Relaxed structures from a DFT study of C on Si's site near the interface of SiO2 on 4H-SiC(11-20)

They can include metastable forms and reference structures, such as a clean host or a free molecule. Learned potentials proposed many of the starting structures, and made any amorphous part.

A periodic cell (C81H4O57Si105, charge -1, net moment 1 μB), relaxed in HSE06:
247
Lattice="10.6618 0 0 0 10.0772 0 0.455 0.5969 26.1351" pbc="T T T"
C 8.102 2.113 0.549
Si 2.798 0.147 0.639
C 2.821 2.072 0.601
C 6.414 9.518 0.627
Si 8.116 0.207 0.739
Si 4.568 5.184 0.744
C 4.547 7.072 0.669
Si 6.34 7.618 0.682
Si 1.018 2.63 0.782
Si 6.328 2.724 0.792
C 0.931 4.527 0.799
C 6.333 4.594 0.845
Si 9.92 5.349 0.817
C 10.048 7.218 0.754
C 1.076 9.51 0.764
Si 1.173 7.666 0.908
Si 5.447 0.143 2.177
Si 0.125 0.165 2.24
Si 3.694 2.662 2.202
Si 9.018 2.725 2.162
C 7.27 7.104 2.234
C 3.672 9.611 2.205
C 9.014 9.654 2.246
C 0.116 2.05 2.272
C 5.458 2.032 2.272
C 3.682 4.546 2.256
C 9.026 4.616 2.294
Si 1.909 5.155 2.309
Si 7.249 5.221 2.334
Si 3.717 7.707 2.263
Si 9.046 7.767 2.251
C 1.982 7.026 2.385
C 2.791 2.053 3.749
C 8.131 2.084 3.734
C 6.355 9.611 3.733
Si 2.799 0.161 3.761
Si 8.126 0.191 3.776
Si 1.01 2.674 3.809
Si 6.349 2.677 3.799
C 1.016 4.556 3.833
C 6.349 4.567 3.828
Si 4.577 5.194 3.799
Si 9.911 5.208 3.834
C 4.612 7.093 3.781
C 9.915 7.11 3.793
Si 1.036 7.714 3.839
Si 6.379 7.727 3.779
C 1.027 9.604 3.773
Si 0.132 0.163 5.321
Si 5.463 0.162 5.296
C 0.127 2.053 5.333
C 5.462 2.054 5.323
Si 3.683 2.677 5.305
Si 9.017 2.689 5.311
C 3.688 4.567 5.325
C 7.254 7.099 5.314
Si 3.699 7.717 5.318
Si 9.024 7.729 5.329
C 3.688 9.606 5.296
C 9.013 9.62 5.308
C 9.02 4.576 5.355
Si 1.913 5.196 5.358
Si 7.244 5.203 5.354
C 1.923 7.092 5.354
Si 2.797 0.16 6.845
C 2.795 2.054 6.835
C 8.127 2.065 6.847
C 4.586 7.093 6.841
C 6.351 9.611 6.832
Si 8.127 0.171 6.853
Si 1.018 2.679 6.877
Si 6.35 2.683 6.867
C 1.024 4.568 6.883
C 6.357 4.571 6.873
Si 4.58 5.198 6.866
Si 9.914 5.205 6.897
C 9.914 7.102 6.856
Si 1.028 7.72 6.88
Si 6.359 7.722 6.85
C 1.02 9.608 6.852
C 5.461 2.057 8.394
C 10.79 2.057 8.408
Si 3.681 2.676 8.385
Si 9.02 2.692 8.402
C 3.689 4.563 8.387
C 9.03 4.579 8.435
Si 1.914 5.195 8.428
Si 7.255 5.203 8.41
C 1.917 7.092 8.398
C 7.251 7.099 8.375
Si 3.69 7.713 8.38
Si 9.024 7.727 8.393
C 3.684 9.603 8.373
C 9.012 9.618 8.382
Si 5.458 10.242 8.38
Si 10.791 10.243 8.399
C 2.787 2.041 9.899
C 8.133 2.086 9.936
Si 6.349 2.684 9.944
C 6.367 4.567 9.922
Si 4.594 5.186 9.923
C 4.586 7.082 9.887
C 9.921 7.105 9.909
Si 1.032 7.715 9.94
Si 6.351 7.725 9.905
C 1.012 9.609 9.928
C 6.346 9.617 9.908
Si 2.787 10.228 9.92
Si 8.126 10.253 9.927
Si 1.014 2.68 9.966
C 1.033 4.562 9.957
Si 9.932 5.218 9.994
Si 3.67 2.658 11.438
C 3.724 4.537 11.431
C 1.928 7.064 11.443
C 7.247 7.102 11.416
Si 3.691 7.683 11.423
Si 9.018 7.708 11.438
C 3.675 9.571 11.442
C 9.004 9.6 11.445
Si 5.433 10.238 11.449
C 5.447 2.047 11.47
C 10.782 2.071 11.519
Si 9.029 2.735 11.485
Si 1.938 5.163 11.519
Si 7.243 5.212 11.466
Si 10.779 10.241 11.478
C 9.046 4.672 11.586
C 2.746 1.969 12.905
C 9.463 5.382 12.905
C 9.832 6.902 12.944
C 4.643 7.008 12.884
Si 6.367 7.727 12.937
C 8.085 2.036 12.957
Si 6.333 2.67 13.027
C 6.371 4.551 12.997
Si 4.596 5.124 12.992
Si 1.022 7.6 12.997
C 0.969 9.529 12.991
C 6.3 9.617 12.973
Si 2.748 10.174 12.98
Si 8.081 10.22 12.966
Si 1.055 2.763 13.062
C 1.255 4.567 13.063
C 9.098 4.698 14.234
Si 9.024 2.79 14.323
Si 3.581 2.571 14.416
Si 7.298 5.295 14.445
Si 3.847 7.645 14.382
C 8.989 9.525 14.423
Si 2.031 5.266 14.549
C 2.073 7.166 14.517
C 7.237 7.151 14.486
Si 8.996 7.668 14.458
C 3.712 9.486 14.475
Si 10.694 10.195 14.478
C 5.371 2.013 14.56
C 10.731 2.021 14.555
C 3.784 4.467 14.598
Si 5.436 10.199 14.56
H 8.492 9.866 15.338
H 2.894 2.065 15.622
Si 10.078 5.334 15.732
O 4.749 7.236 15.725
O 8.433 2.462 15.836
O 1.01 5.034 15.805
O 6.493 4.967 15.835
O 9.744 6.938 15.762
O 3.052 9.443 15.782
O 6.188 9.446 15.82
O 0.559 9.452 15.837
O 5.509 2.645 15.863
Si 6.278 7.801 15.949
Si 1.77 8.378 15.921
O 0.308 2.407 15.959
Si 5.05 4.24 15.964
Si 9.649 2.877 16.842
O 9.564 4.494 17.038
O 1.659 7.609 17.334
O 4.429 4.571 17.413
O 6.92 7.482 17.417
O 9.585 2.192 18.275
Si 1.716 7.794 18.923
Si 7.153 8.108 18.897
Si 4.572 4.282 18.975
O 8.589 8.868 18.97
O 3.284 8.056 19.231
O 5.848 9.034 19.158
O 4.015 2.827 19.319
O 0.612 8.909 19.332
O 6.122 4.337 19.404
O 3.735 10.449 19.626
O 3.741 5.339 19.847
O 1.392 6.481 19.826
Si 9.307 2.165 19.852
Si 4.397 9.026 19.857
Si 9.824 9.233 19.968
O 7.203 7.068 20.13
O 7.768 2.471 20.193
Si 3.317 1.752 20.26
O 1.727 1.991 20.267
O 9.704 0.705 20.354
O 10.187 3.23 20.688
Si 6.876 3.709 20.684
Si 2.473 5.714 20.763
Si 0.995 2.997 21.293
O 1.764 4.41 21.382
O 7.74 4.879 21.366
O 9.728 8.493 21.395
O 4.578 8.663 21.422
Si 7.184 6.372 21.583
O 3.733 1.781 21.819
O 5.816 3.255 21.792
O 3.032 6.606 22.001
O 5.672 6.395 22.17
Si 4.405 7.379 22.385
Si 5.004 2.214 22.693
O 8.13 7.037 22.71
O 0.998 2.341 22.784
Si 8.998 8.39 22.819
O 5.909 0.938 23.024
O 7.993 9.598 23.161
O 4.383 7.887 23.916
Si 7.198 0.675 23.958
O 8.086 2.032 23.97
O 10.134 8.297 23.975
O 4.526 2.901 24.06
O 10.04 3.781 24.083
Si 0.859 3.146 24.176
O 2.226 4.026 24.364
O 7.596 4.561 24.472
Si 8.65 3.308 24.788
Si 3.636 3.663 25.149
Si 3.954 8.342 25.393
Si 10.3 8.976 25.425
O 6.484 10.475 25.413
Si 7.768 5.787 25.544
O 7.446 7.405 25.489
O 3.867 9.978 25.5
O 0.769 2.452 25.641
O 4.319 5.086 25.559
O 0.963 9.95 25.558
O 9.146 10.107 25.553
O 9.374 5.64 25.719
O 2.467 7.739 25.722
H 6.016 2.892 25.756
H 1.909 5.526 26.064

A periodic cell (C81H4O57Si105, charge -1, net moment 1 μB), relaxed in HSE06:
247
Lattice="10.6618 0 0 0 10.0772 0 0.455 0.5969 26.1351" pbc="T T T"
C 8.102 2.115 0.548
Si 2.798 0.15 0.638
C 2.821 2.074 0.6
C 6.414 9.52 0.626
Si 8.116 0.209 0.738
Si 4.569 5.186 0.743
C 4.547 7.074 0.668
Si 6.34 7.62 0.68
Si 1.018 2.632 0.782
Si 6.329 2.726 0.791
C 0.932 4.529 0.798
C 6.333 4.595 0.844
Si 9.92 5.351 0.815
C 10.048 7.22 0.753
C 1.076 9.512 0.764
Si 1.173 7.668 0.907
Si 5.447 0.145 2.176
Si 0.125 0.168 2.24
Si 3.694 2.664 2.201
Si 9.018 2.727 2.16
C 7.27 7.106 2.233
C 3.672 9.613 2.205
C 9.014 9.656 2.244
C 5.459 2.033 2.271
C 0.117 2.052 2.272
C 3.682 4.548 2.255
C 9.026 4.618 2.293
Si 1.91 5.158 2.308
Si 7.249 5.223 2.333
Si 3.718 7.709 2.262
Si 9.046 7.769 2.25
C 1.983 7.028 2.384
C 2.791 2.055 3.748
C 8.132 2.086 3.733
C 6.356 9.614 3.732
Si 2.8 0.163 3.76
Si 8.126 0.193 3.775
Si 1.011 2.676 3.808
Si 6.349 2.679 3.798
C 1.016 4.558 3.832
C 6.349 4.569 3.827
Si 4.577 5.196 3.797
Si 9.911 5.211 3.832
C 4.612 7.096 3.78
C 9.916 7.112 3.792
Si 1.036 7.716 3.838
Si 6.379 7.729 3.778
C 1.027 9.606 3.772
Si 0.132 0.165 5.32
Si 5.463 0.164 5.295
C 0.127 2.055 5.332
C 5.462 2.057 5.322
Si 3.684 2.679 5.304
Si 9.017 2.691 5.31
C 3.688 4.569 5.324
C 7.255 7.101 5.313
Si 3.7 7.719 5.317
Si 9.024 7.731 5.328
C 3.688 9.608 5.295
C 9.013 9.623 5.307
C 9.02 4.579 5.354
Si 1.914 5.198 5.357
Si 7.244 5.205 5.353
C 1.923 7.094 5.353
Si 2.797 0.162 6.844
C 2.795 2.056 6.834
C 8.127 2.067 6.846
C 4.586 7.095 6.84
Si 6.359 7.724 6.849
C 6.352 9.613 6.831
Si 8.127 0.173 6.851
Si 1.018 2.682 6.876
Si 6.35 2.685 6.866
C 1.024 4.57 6.882
C 6.358 4.574 6.872
Si 4.58 5.2 6.865
Si 9.914 5.208 6.895
C 9.914 7.104 6.855
Si 1.029 7.722 6.879
C 1.02 9.611 6.851
C 5.461 2.059 8.393
C 10.79 2.059 8.407
Si 3.681 2.679 8.384
Si 9.021 2.695 8.401
C 3.689 4.565 8.386
C 9.031 4.581 8.434
Si 1.914 5.197 8.427
Si 7.255 5.206 8.409
C 1.917 7.095 8.397
C 7.251 7.101 8.374
Si 3.691 7.715 8.378
Si 9.024 7.729 8.392
C 3.684 9.605 8.372
C 9.012 9.621 8.381
Si 5.458 10.244 8.379
Si 10.791 10.245 8.398
C 2.788 2.044 9.898
C 8.134 2.088 9.935
Si 6.349 2.687 9.943
C 6.367 4.57 9.92
Si 4.594 5.188 9.922
C 4.587 7.084 9.886
C 9.922 7.108 9.908
Si 1.032 7.717 9.939
Si 6.351 7.727 9.904
C 1.012 9.611 9.926
C 6.346 9.619 9.907
Si 2.788 10.23 9.919
Si 8.126 10.255 9.926
Si 1.014 2.683 9.965
C 1.033 4.564 9.956
Si 9.933 5.221 9.992
Si 3.67 2.661 11.437
C 3.725 4.54 11.43
C 1.928 7.066 11.441
C 7.248 7.104 11.415
Si 3.691 7.685 11.422
Si 9.018 7.711 11.437
C 3.676 9.573 11.441
C 9.005 9.603 11.443
Si 5.434 10.24 11.447
C 5.447 2.05 11.469
C 10.783 2.073 11.518
Si 9.03 2.737 11.483
Si 1.938 5.165 11.518
Si 7.243 5.214 11.465
Si 10.78 10.244 11.477
C 9.046 4.675 11.585
C 2.747 1.971 12.904
C 9.464 5.385 12.903
C 9.832 6.905 12.943
C 4.644 7.011 12.883
Si 6.368 7.73 12.935
C 8.085 2.039 12.955
Si 6.333 2.673 13.026
C 6.371 4.553 12.996
Si 4.596 5.127 12.991
Si 1.023 7.602 12.995
C 0.969 9.531 12.99
C 6.3 9.619 12.972
Si 2.749 10.176 12.979
Si 8.081 10.223 12.965
Si 1.055 2.765 13.061
C 1.255 4.569 13.062
C 9.098 4.7 14.233
Si 9.024 2.792 14.322
Si 3.582 2.574 14.415
Si 7.299 5.297 14.443
Si 3.847 7.648 14.38
C 8.99 9.528 14.421
Si 2.032 5.268 14.548
C 2.073 7.168 14.515
C 7.237 7.154 14.485
Si 8.997 7.67 14.457
C 3.713 9.488 14.473
Si 10.694 10.197 14.477
C 5.372 2.015 14.559
C 10.731 2.024 14.554
C 3.784 4.47 14.597
Si 5.437 10.202 14.559
H 8.493 9.869 15.337
H 2.895 2.068 15.621
Si 10.079 5.337 15.73
O 4.75 7.239 15.723
O 8.432 2.465 15.834
O 1.01 5.036 15.804
O 6.494 4.97 15.834
O 9.745 6.94 15.76
O 3.053 9.444 15.781
O 6.189 9.448 15.819
O 0.56 9.454 15.836
O 5.51 2.647 15.862
Si 6.279 7.804 15.947
Si 1.77 8.38 15.919
O 0.307 2.408 15.959
Si 5.051 4.243 15.963
Si 9.647 2.88 16.841
O 9.563 4.497 17.036
O 1.66 7.61 17.332
O 4.431 4.574 17.413
O 6.921 7.485 17.416
O 9.579 2.197 18.274
Si 1.719 7.794 18.92
Si 7.154 8.109 18.895
Si 4.574 4.282 18.974
O 8.591 8.868 18.969
O 3.287 8.057 19.227
O 5.85 9.037 19.158
O 4.013 2.828 19.316
O 0.614 8.908 19.331
O 6.124 4.333 19.402
O 3.736 10.449 19.624
O 3.746 5.34 19.849
O 1.397 6.48 19.823
Si 9.307 2.167 19.853
Si 4.399 9.027 19.855
Si 9.827 9.234 19.966
O 7.203 7.069 20.128
O 7.769 2.469 20.201
Si 3.318 1.753 20.258
O 1.727 1.99 20.266
O 9.708 0.706 20.351
O 10.189 3.232 20.686
Si 6.877 3.709 20.686
Si 2.477 5.714 20.762
Si 0.996 2.998 21.292
O 1.768 4.41 21.379
O 7.741 4.881 21.364
O 9.731 8.495 21.394
O 4.578 8.664 21.42
Si 7.185 6.373 21.582
O 3.735 1.783 21.817
O 5.815 3.259 21.794
O 3.033 6.607 22
O 5.673 6.397 22.17
Si 4.406 7.381 22.384
Si 5.005 2.215 22.692
O 8.131 7.04 22.707
O 0.999 2.342 22.783
Si 8.999 8.392 22.817
O 5.91 0.939 23.022
O 7.995 9.6 23.16
O 4.382 7.889 23.914
Si 7.199 0.677 23.957
O 8.086 2.034 23.97
O 10.135 8.299 23.974
O 4.525 2.899 24.061
O 10.04 3.782 24.082
Si 0.859 3.148 24.175
O 2.226 4.028 24.363
O 7.596 4.563 24.471
Si 8.65 3.31 24.788
Si 3.635 3.665 25.148
Si 3.954 8.344 25.392
Si 10.3 8.978 25.425
O 6.484 10.476 25.411
Si 7.768 5.789 25.543
O 7.446 7.407 25.488
O 3.867 9.98 25.5
O 0.769 2.454 25.64
O 4.32 5.087 25.557
O 0.963 9.953 25.557
O 9.146 10.109 25.552
O 9.375 5.642 25.718
O 2.467 7.742 25.721
H 6.017 2.893 25.755
H 1.91 5.527 26.063

A periodic cell (C81H4O57Si105, charge +2), relaxed in HSE06:
247
Lattice="10.6618 0 0 0 10.0772 0 0.455 0.5969 26.1351" pbc="T T T"
C 8.099 2.117 0.546
Si 2.794 0.155 0.631
C 2.818 2.077 0.602
C 6.411 9.521 0.619
Si 8.112 0.213 0.726
Si 4.566 5.189 0.733
C 4.544 7.077 0.669
Si 6.336 7.622 0.67
Si 1.016 2.635 0.775
Si 6.326 2.727 0.782
C 0.928 4.531 0.796
C 6.329 4.597 0.841
Si 9.918 5.355 0.803
C 10.045 7.223 0.752
C 1.075 9.515 0.762
Si 1.17 7.671 0.898
Si 9.015 2.73 2.145
Si 5.444 0.149 2.162
Si 0.12 0.172 2.227
Si 3.692 2.667 2.19
C 7.266 7.109 2.233
Si 9.041 7.773 2.236
C 3.67 9.616 2.206
C 9.009 9.659 2.243
C 5.455 2.036 2.273
C 0.113 2.056 2.273
C 3.679 4.551 2.257
C 9.022 4.621 2.292
Si 1.907 5.162 2.295
Si 7.246 5.226 2.32
Si 3.714 7.713 2.251
C 1.98 7.032 2.384
Si 2.796 0.167 3.747
C 8.129 2.09 3.736
C 6.352 9.617 3.733
Si 8.122 0.197 3.76
C 2.789 2.059 3.752
Si 1.008 2.679 3.795
Si 6.347 2.682 3.786
C 1.011 4.561 3.832
C 6.344 4.572 3.83
Si 4.574 5.2 3.784
Si 9.908 5.215 3.817
C 4.608 7.099 3.783
C 9.912 7.115 3.792
Si 1.031 7.721 3.822
Si 6.374 7.734 3.763
C 1.023 9.61 3.772
Si 0.128 0.169 5.302
Si 5.459 0.168 5.278
C 0.123 2.058 5.336
C 5.459 2.06 5.328
Si 3.682 2.682 5.29
Si 9.014 2.694 5.293
C 3.683 4.572 5.331
Si 1.91 5.204 5.336
Si 7.24 5.21 5.337
C 7.25 7.105 5.316
Si 3.695 7.724 5.301
Si 9.019 7.736 5.308
C 3.686 9.612 5.299
C 9.01 9.627 5.309
C 9.015 4.581 5.357
C 1.92 7.098 5.354
Si 2.795 0.166 6.827
Si 8.123 0.178 6.833
C 2.793 2.061 6.843
Si 4.579 5.207 6.848
C 4.583 7.099 6.846
Si 6.354 7.731 6.831
C 6.349 9.618 6.835
C 8.124 2.072 6.853
Si 1.016 2.684 6.857
Si 6.347 2.687 6.851
C 1.017 4.573 6.882
C 6.351 4.576 6.881
Si 9.908 5.214 6.873
C 9.911 7.108 6.855
Si 1.024 7.729 6.857
C 1.018 9.616 6.854
C 5.46 2.062 8.403
C 10.785 2.064 8.413
Si 3.681 2.677 8.37
Si 9.014 2.693 8.386
C 3.688 4.568 8.404
C 9.019 4.582 8.446
Si 1.913 5.207 8.387
Si 7.246 5.215 8.389
C 1.917 7.1 8.399
C 7.246 7.105 8.381
Si 3.691 7.725 8.359
Si 9.017 7.74 8.361
C 3.683 9.61 8.38
C 9.009 9.627 8.384
Si 5.458 10.246 8.364
Si 10.787 10.249 8.376
C 2.784 2.048 9.91
C 8.134 2.089 9.949
Si 1.013 2.673 9.94
Si 6.343 2.673 9.937
C 1.019 4.564 9.946
C 6.369 4.564 9.95
Si 4.583 5.208 9.91
Si 9.926 5.249 9.949
C 4.583 7.091 9.899
C 9.925 7.118 9.897
Si 1.03 7.738 9.906
Si 6.355 7.735 9.891
C 1.012 9.62 9.929
C 6.344 9.622 9.918
Si 2.79 10.232 9.905
Si 8.125 10.248 9.913
Si 3.665 2.641 11.432
Si 1.936 5.223 11.406
C 1.92 7.084 11.449
C 7.259 7.103 11.428
Si 3.707 7.701 11.423
Si 9.032 7.707 11.404
Si 5.438 10.237 11.447
C 5.442 2.052 11.485
C 10.776 2.072 11.523
Si 9.008 2.705 11.489
C 3.707 4.527 11.494
Si 7.215 5.233 11.466
C 3.672 9.585 11.455
C 9.008 9.591 11.455
Si 10.776 10.227 11.461
C 9.114 4.68 11.627
C 2.761 1.985 12.931
C 9.489 5.367 12.902
C 9.85 6.855 12.943
C 4.651 7.018 12.894
Si 6.377 7.74 12.944
C 8.076 2.024 12.964
Si 6.325 2.658 13.035
C 1.467 4.483 13.05
C 6.393 4.551 13.006
Si 4.616 5.146 13.018
Si 1.059 7.64 13.007
C 0.966 9.538 13
C 6.301 9.618 12.982
Si 2.755 10.164 12.993
Si 8.08 10.205 12.968
Si 1.028 2.644 13.067
C 9.154 4.7 14.194
Si 9.001 2.764 14.328
Si 3.872 7.667 14.398
C 8.995 9.51 14.424
Si 3.598 2.563 14.461
Si 7.269 5.313 14.456
C 7.247 7.149 14.497
C 2.083 7.178 14.532
Si 9.007 7.66 14.49
C 3.712 9.503 14.496
Si 10.693 10.178 14.502
C 5.378 2.012 14.577
C 10.716 2.019 14.585
C 3.814 4.466 14.613
Si 5.449 10.198 14.578
Si 2.126 5.319 14.656
H 8.491 9.823 15.349
H 2.876 2.085 15.655
O 0.989 4.991 15.746
O 4.77 7.232 15.72
O 8.417 2.48 15.83
O 6.541 4.917 15.841
Si 10.07 5.349 15.768
O 9.762 6.944 15.781
O 3.071 9.441 15.802
O 6.204 9.446 15.823
O 0.575 9.452 15.847
O 5.502 2.627 15.884
O 0.287 2.399 15.963
Si 5.079 4.222 16.033
Si 6.293 7.808 15.996
Si 1.787 8.387 15.983
Si 9.623 2.859 16.878
O 9.548 4.487 17.021
O 1.656 7.565 17.34
O 4.438 4.593 17.434
O 6.955 7.458 17.42
O 9.557 2.181 18.286
Si 7.163 8.09 18.931
Si 4.57 4.284 19.023
Si 1.717 7.781 18.956
O 8.593 8.855 18.961
O 5.843 9 19.123
O 3.279 8.082 19.196
O 3.951 2.848 19.304
O 0.598 8.891 19.303
O 6.131 4.296 19.39
O 3.784 10.466 19.605
O 1.404 6.463 19.838
Si 9.302 2.148 19.892
O 3.765 5.376 19.859
Si 4.404 9.027 19.856
Si 9.823 9.213 19.979
O 7.211 7.044 20.141
O 7.764 2.448 20.211
Si 3.309 1.742 20.264
O 1.713 1.944 20.268
O 9.713 0.685 20.352
O 10.199 3.223 20.68
Si 6.873 3.691 20.701
Si 2.484 5.701 20.791
Si 1.004 2.969 21.298
O 1.796 4.372 21.363
O 7.738 4.862 21.37
O 9.727 8.464 21.391
O 4.578 8.646 21.409
Si 7.186 6.353 21.608
O 3.723 1.774 21.818
O 5.787 3.251 21.781
O 3.028 6.602 22.02
O 5.67 6.383 22.174
Si 4.408 7.373 22.393
Si 4.994 2.202 22.697
O 8.133 7.024 22.724
O 0.994 2.326 22.789
Si 8.999 8.379 22.825
O 5.907 0.93 23.012
O 7.997 9.592 23.152
Si 7.196 0.669 23.947
O 4.392 7.896 23.915
O 8.08 2.029 23.965
O 10.141 8.294 23.973
O 4.523 2.891 24.064
O 10.036 3.779 24.077
Si 0.851 3.14 24.176
O 2.218 4.022 24.364
O 7.587 4.559 24.469
Si 8.644 3.308 24.774
Si 3.631 3.666 25.141
Si 3.953 8.349 25.387
Si 10.302 8.981 25.416
O 6.481 10.472 25.405
Si 7.764 5.789 25.533
O 7.444 7.408 25.487
O 3.868 9.985 25.502
O 9.148 10.11 25.55
O 0.759 2.452 25.646
O 4.313 5.088 25.558
O 0.966 9.952 25.557
O 9.37 5.64 25.715
O 2.469 7.74 25.723
H 6.006 2.883 25.757
H 1.905 5.528 26.059
